DFT results

With rev-vdW-DF2, we obtain for ruthenium(VIII) oxide (RuO₄) (C2/c, No. 15) (+0.75% equibiaxial strain in (100)) an effective mass of electrons of 2.47 m0.
Calculations on ordered W₀.₂₅Mo₀.₇₅O₃ (Pm, No. 6) (-1% equibiaxial strain in (001)) with rev-vdW-DF2 yield a strain energy of 2.244 meV per atom and a half-trace of the in-plane stress tensor (compression negative) of -2.775 GPa.
With r²SCAN, we obtain for zinc-blende Si₀.₅Ge₀.₅ (F4̄3m, No. 216) a calculated band gap of 0.77 eV. When Si0.5Ge0.5 (alloy, amorphous) is measured, the optical gap is 1.43 eV (film, hydrogenated a-Si,Ge:H, about 50 at.% Ge, magnetron sputtered, Tauc plot).
Calculations on CuFeSiO₄ (Pnma, No. 62) with r²SCAN yield a highest spin magnetic moment among all atomic sites of 3.820 μB.
Calculations on Sc2InN3 (Immm) with PET-MAD-S 1.6 (machine-learned potential) yield a mean atomic volume of 11.8 Å³ per atom.
With PW91, we obtain for IrCu₂Al₆ (I4/mmm, No. 139) (under 3 GPa) a calculated band gap of 0.00 eV.
Calculations on Li₂ScYS₄ (C2/m, No. 12) with HSE06 yield a calculated band gap of 2.68 eV.
Calculations on ordered BiSc₀.₅In₁.₅N₃ (C2, No. 5) with r²SCAN yield a D_calc of 8.843 g cm⁻³, an average nearest-neighbour interatomic distance of 2.311 Å, a unit-cell edge length a of 5.937 Å, a lattice constant b of 10.18 Å, a c of 5.939 Å and a ∠(a, c) of the conventional cell of 111.2 deg.
With PET-OMat-S (machine-learned potential), we obtain for W₄CoCu (R3̄m, No. 166) (remark: without LO-TO splitting) a highest Γ-point phonon frequency of 255 1/cm.
Calculations on Tl₂LiScF₆ (Fm3̄m, No. 225) (under 6 GPa) with PBE yield a mean atomic volume of 13.7 Å³ per atom.
Calculations on ordered Ge₀.₂₅Si₀.₇₅ (R3m, No. 160) (under 0.5 GPa) with HSE06@PBE yield a calculated band gap of 1.09 eV.
Calculations on a free-standing 2D crystal of Ti₂N₂FBr (ε_biax = +1.5% in plane) with HSE06 yield a calculated minimum direct energy gap of 1.576 eV.
Calculations on tetragonal BaO2 (I4/mmm) (+0.8% biaxial strain in the (100) plane) with MACE-MPA-0 (machine-learned potential) yield a strain energy of 1.011 meV per atom and a half-trace of the in-plane stress tensor (compression negative) of 1.149 GPa.
Calculations on L10 ZnPd (constrained to the FePd lattice) with r²SCAN yield a mean density of states in a window of roughly ±0.2 eV centred on EF of 0.260 states/eV per atom and a ⟨vF⟩ of 10.63 10⁵ m/s.
With PBE, we obtain for PdNiSi₂ (Pmc2₁, No. 26) (remark: doubtful: it includes the strain energy of another functional's geometry) a ΔHf of -0.50 eV atom⁻¹.
With HSE06@PBE, we obtain for HfGeO4 (Cmmm) (+1.5% uniaxial strain along [010]) a calculated band gap of 3.22 eV.
With PBE, we obtain for YSc₂InN₄ (P4mm, No. 99) an effective mass of electrons of 0.27 m0.
Calculations on Ga6Al2NP7 (Pm) (-1.6% biaxial strain in the (100) plane) with PBE yield a mean atomic volume of 19.1 Å³ per atom.
Calculations on silicon dioxide (SiO₂) (Ima2, No. 46) (+1% equibiaxial strain in (001)) with r²SCAN (remark: doubtful) yield a hole effective mass mh* harmonically averaged over directions of 3.617 m0.
Calculations on Ta3SnSe6 (P63/mcm) with PBE (remark: doubtful: it includes the strain energy of another functional's geometry) yield a ΔHf of -0.75 eV atom⁻¹.
Calculations on La₂VCo₁₆ (R3m, No. 160) with PBE yield a highest spin magnetic moment among all atomic sites of 1.500 μB.
Calculations on zinc-blende manganese(II) selenide with PBEsol (remark: not the ground state; without LO-TO splitting) yield a highest Γ-point phonon frequency of 209 1/cm.
Calculations on ScGe₂BiSe₅ (P3m1, No. 156) with r²SCAN yield a mean density of states in a window of roughly ±0.2 eV centred on EF of 0.188 states/eV per atom.
With MACE-MPA-0 (machine-learned potential), we obtain for Fe2Pt3Ni3 (Pmmm) a bulk modulus of 213 GPa.